{"formula": "amorphous Ga2O3", "case": "Ga atom (with a share of the trapped electrons; neighbours O at 1.85, 1.93, 2.04 and 2.12 Å; nearest metal Ga at 2.48 Å; 2.69 Å from the defect) at interstitial H (charge -1; as a hydroxyl; nearest metals Ga at 2.4 Å, Ga at 2.7 Å, Ga at 3.6 Å, Ga at 3.7 Å and Ga at 3.7 Å)", "xc": "HSE06 ΔSCF on r²SCAN geometries", "remark": "not checked against measurements; a learned potential made the glass; metals trap two of the electrons, and in HSE06 such forms are almost never as stable as charge +1; without the cell's charged background, about 0.2 eV higher per unit of positive charge", "Ga 2p core-level binding energy shift relative to the Ga average in the defect-free film [eV]": -0.67}
{"formula": "low-density amorphous InGaZnO4 (5.24 g/cm³)", "case": "metal with a share of the trapped electrons at an O vacancy holding one H (charge -1; with two electrons trapped on metals)", "xc": "r²SCAN ΔSCF", "remark": "not checked against measurements; a learned potential made the glass; without the cell's charged background, about 0.2 eV higher per unit of positive charge; some sites may ionize in a larger cell; most sites are probably less stable than at charge +1", "mean Ga 2p core-level binding-energy shift over 7 Ga sites (relative to the Ga mean in the defect-free film) [eV]": -0.52, "minimum Ga 2p core-level shift (CLS) across 7 Ga sites, referenced to the mean Ga binding energy in the defect-free film [eV]": -0.80, "Ga 2p core-level shift (CLS) from the mean Ga 2p BE of the defect-free film, maximum across the 7 sites that are Ga [eV]": -0.03, "mean Zn 2p core-level binding-energy shift over 8 Zn sites (relative to the Zn mean in the defect-free film) [eV]": 0.06, "minimum Zn 2p core-level shift (CLS) across 8 Zn sites, referenced to the mean Zn binding energy in the defect-free film [eV]": -0.43, "Zn 2p core-level shift (CLS) from the mean Zn 2p BE of the defect-free film, maximum across the 8 sites that are Zn [eV]": 0.62}